Crystal	Symmetry	Theory	Remark	Elastic stiffness constant C12 [GPa]	Elastic stiffness constant C44 [GPa]	Largest single-site spin moment (m_max) [μ_B]	ν_H	Polycrystalline longitudinal elastic wave velocity v_l [km s⁻¹]	v_t (polycrystal) [km s⁻¹]
TiIrCoSi	No. 216	PBEsol	not the ground state	210.9	110.7	1.458	0.358	5.649	2.654
CrMnRuAs	No. 216	PBEsol	doubtful	160.1	82.19	2.758	0.333	5.808	2.907